Q: What does LC-ωPBE-D3(BJ)/SMD//B3LYP-D4 give for the reaction of the OH⁻ anion with Ge(SiH3)2F–SiH3 (model compound for SiGe) that cleaves the Ge–Si linkage in water (with 3 extra explicit water molecules and 1 M etchant, via an associative route) (remark: this method missed its lab check; ωB97M-V's barriers for Ge and SiGe are far above those from measured etch rates)?
A: The Gibbs energy barrier at 25 °C (largest rise from the reactants or any minimum reached first) is 122.3 kJ/mol and the log10 of the Eyring rate per bond in s⁻¹ (25 °C, 1 mol/L of etchant) is -8.6.

Task: estimate the LAK on r²SCAN geometries result for an O atom (bonded to 2 In and 1 Ga; 3.18 Å from the defect) at interstitial H (charge +1; as a hydroxyl; nearest metals Ga at 2.3 Å, In at 2.4 Å, Ga at 2.6 Å, In at 3.0 Å and In at 3.4 Å) in amorphous In-Ga mixed oxide with a molar In-to-Ga ratio of 2:1 (remark: such values missed their lab check; a learned potential made the glass).
Answer: quadrupole coupling C_Q of ¹⁷O 3.69 MHz

Q: What does r²SCAN+rVV10 give for a substrate-free ultrathin film of anatase-type TiO2 (parent space group I41/amd, (101) orientation, 6 cation layers) (2 × 1 lateral supercell, no passivation, Be_Ti ×1 and V_O ×1 per 39 Å² cell, dopants in the mid-slab layers) (remark: not checked against measurements; the k-mesh can miss a band edge)?
A: The ionisation energy (face with the higher vacuum level) is 7.81 eV, the ionisation energy (face with the lower vacuum level) is 7.63 eV, the electron affinity (face with the higher vacuum level) is 5.08 eV, the electron affinity (face with the lower vacuum level) is 4.90 eV and the calculated band gap (counting any surface states) is 2.73 eV.

Q: What does LC-ωPBE give for a Si dangling bond (backed by two Si and one Ge, a centre of the Pb family) near the interface of SiO2 on Si0.5Ge0.5(001) with the in-plane lattice parameter of the Si0.5Ge0.5 fixed to that of Si (0.9 Å into the Si0.5Ge0.5 from interface 1, total charge 0, reaction: Si• + HF → Si-F + H) (remark: one path at one site in one model; the released atom ends up bonded, not free; an end point may not be fully relaxed; not checked against measurements)?
A: The energy of the initial state relative to the neutral dangling bond alone and HF in the gas is -0.12 eV.

Task: estimate the r²SCAN+rVV10 result for a loss peak (mostly the symmetric C-H stretch of CH3 bonded to Si) in the infrared difference spectrum (after less before, reacting groups only, field normal to the surface, 20 cm-1 line width) of the step O-SiMe3* + MgCp2 → O-Mg(C5H5)* + Si(C5H5)Me3 (earlier: SiMe3(NMe2) binds at O-H and loses NMe2 as HNMe2) on alpha-cristobalite SiO2 (101) surface carrying 4.9 × 10¹⁴ single silanols/cm² (slab model with a cell area of 1.6 nm²) (remark: such values missed their lab check in r2SCAN+rVV10; the product may have lower forms).
Answer: harmonic wavenumber 3010 cm-1

Task: estimate the RPBE//r²SCAN+rVV10 result for the removal of one surface atom as H2O(g) on surface obtained by adsorbing 10.1 HCl per nm² on the bare (111) face of bixbyite-structured In2O3 (in-plane supercell area: 1.78 nm2) (remark: not checked against measurements; a rebuilt layer, which a real surface needn't reach; an upper bound).
Answer: removal energy (at the easiest site found, with any ligands taken from the surface) 0.74 eV

Q: What does PBEsol ΔSCF on r²SCAN+rVV10 geometries give for a Cl atom (bonded to Si; Cl-Si 2.03 Å; one of 2 alike) of intact adsorbed Si2Cl6 on bare monoclinic HfO2(001) (coverage 0.95 per nm²) (remark: its lab check passed, but had no case like this; the surface is metastable, as it has a lower form; at best metastable, as a reacted form is lower)?
A: The core-level Cl 2p3/2 binding energy (from the vacuum level of the adsorbate-free surface, calibrated to one measured line) is 204.88 eV.

Q: What does r²SCAN ΔSCF on r²SCAN+rVV10 geometries give for a surface Zn atom (bonded to 3 O, and to N of the adsorbate; 0.1 Å above the adsorbate-free surface's top heavy atom; one of 2 alike) beside the adsorbed product of the step Zr(NMe2)4 → Zr(NMe2)3* + NMe2* on bare w-ZnO(10-10) (at a coverage of 0.75/nm²) (remark: its lab check passed, but had no case like this; the product may have lower forms)?
A: The core-level Zn 2p3/2 binding-energy shift (relative to the substrate's own line) is -0.03 eV, the initial-state part of the Zn 2p3/2 shift (relative to the substrate's own line) is 0.00 eV and the final-state (screening) part of the Zn 2p3/2 shift (relative to the substrate's own line) is -0.03 eV.

Q: What does HSE give for Ca substituting for Sn (CaSn) in rutile tin(IV) oxide (space group P42/mnm, no. 136) (energetically preferred configuration in each charge state) (remark: not checked against measurements)?
A: The lowest principal value of the elastic dipole (positive if it expands the crystal) (charge -2, Fermi level at the valence band top) is 11.2 eV, the middle principal value of the elastic dipole (positive if it expands the crystal) (charge -2, Fermi level at the valence band top) is 18.2 eV and the highest principal value of the elastic dipole (positive if it expands the crystal) (charge -2, Fermi level at the valence band top) is 19.8 eV.

Task: estimate the rev-vdW-DF2 result for ScCl3* dissociation to ScCl2* and Cl* on the Al/Sc-terminated Al3Sc(111) surface at a preadsorbed CH3CH(CH2)CH3 coverage of 3.4 nm⁻² (periodic surface cell of 1.16 square nanometres) (remark: this method missed its lab check on clean surfaces' barriers; the layer rearranges into a higher form than its reference, and a lower one may exist; the saddle has no imaginary mode on a rigid slab).
Answer: activation barrier from the adsorbed reactant 0.49 eV

Task: estimate the LAK on r²SCAN geometries result for an O atom (bonded to 3 In and 1 Zn; 3.28 Å from the defect) at an O vacancy holding one H (charge +1; as H on metal; the missing O was bonded to 3 In and 1 Zn; nearest metals Zn at 2.0 Å, In at 2.3 Å, In at 2.4 Å, In at 2.8 Å and In at 2.8 Å) in a-In–Ga–Zn–O with cation ratio In:Ga:Zn = 5:1:6 (remark: such values missed their lab check; a learned potential made the glass).
Answer: quadrupole coupling C_Q of ¹⁷O -1.80 MHz

Q: What does HSE give for the Zr-Ca pair (ZrAl–CaAl) in α-aluminum(III) oxide (space group R-3c, no. 167) (charge -1, spin 1/2, about C3 symmetry, nucleus: Zr with 6 O at 2.07 to 2.14 Å, part of the defect and with the most spin) (remark: not checked against measurements)?
A: The quadrupole coupling eQVzz/h of ⁹¹Zr is 10.5 MHz and the field-gradient asymmetry η is 0.00.

Task: estimate the RPBE on rescaled PBEsol geometries result for the solute Si on the (111) surface of Al (space group Fm-3m) (unreconstructed, with the B step (close-packed, with a triangular microfacet), on the vicinal (332) surface with terraces 13.1 Å wide, one Si per 8.5 Å of step) (remark: the same calculation in r2SCAN+rVV10 missed its lab check; sensitive to the k-mesh).
Answer: binding energy to the step (from its best terrace site to its best step site, positive if it gathers at steps) 0.34 eV, change in the step energy per length (on moving the Si from the terrace to the step) -39 meV/Å, log10 of the ratio of its best step site's occupancy to its best terrace site's (dilute Boltzmann estimate at 25 °C) 5.7, log10 of the ratio of its best step site's occupancy to its best terrace site's (dilute Boltzmann estimate at 200 °C) 3.6 and log10 of the ratio of its best step site's occupancy to its best terrace site's (dilute Boltzmann estimate at 400 °C) 2.5

Task: estimate the r²SCAN result for substitutionally Sb-doped MgZnO2 (Pmc21), Sb_Mg on 3.12% of the Mg sites, 6.6×10²⁰ cm⁻³ (ordered alloy phase, periodic dopants in the neutral charge state, lattice vectors of the r2SCAN-relaxed undoped host) (remark: not checked against measurements).
Answer: change from spin-orbit coupling in the Fermi level's depth in the band (undoped host with as many electrons in rigid bands) 0.000 eV

Task: estimate the HISS result for an interstitial C defect in the near-interface region of an Al2O3/4H-SiC(0001) stack (depth 5.4 Å into 4H-SiC measured from interface 2, the (000-1) C face of 4H-SiC facing Al2O3, 1 C and 2 Si bonding partners at charge +2, 4 Si at charge -2) (remark: one site in one model; the same calculation in HSE06 missed its lab check).
Answer: transition level above valence band of 4H-SiC (+1/0) 1.77 eV

Q: What does rev-vdW-DF2 give for the band of the rock of CH3 bonded to N (the highest in wavenumber of 4 such; one mode per cell) at the reacting site before the step NMe2* → MeN=CH2* + H* (earlier: NMe2 is adsorbed alone) on bare Mo(110) (1.1 nm² cell) (remark: such values missed their lab check in r2SCAN+rVV10)?
A: The harmonic wavenumber is 1157 cm-1.